First-principles data

Calculations on gaseous BeBr⁻ (singlet, anion of: beryllium monobromide) with ωB97X-D3(BJ) yield a stockholder (Hirshfeld) charge on Be of -0.54 e and a stockholder (Hirshfeld) charge on Br of -0.46 e.

With ωB97X-D3(BJ), we obtain for gaseous Be(OH)2 (name: dihydroxoberyllium) a stockholder (Hirshfeld) charge on Be of 0.48 e and a partial charge per OH ligand by Hirshfeld partitioning of -0.24 e.

Calculations on gaseous BeBr (name: beryllium monobromide) with ωB97X-D3(BJ) yield a stockholder (Hirshfeld) charge on Be of 0.19 e, a stockholder (Hirshfeld) charge on Br of -0.19 e, a Hirshfeld Nα − Nβ for the Be atom of 0.94 and a Hirshfeld Nα − Nβ for the Br atom of 0.06.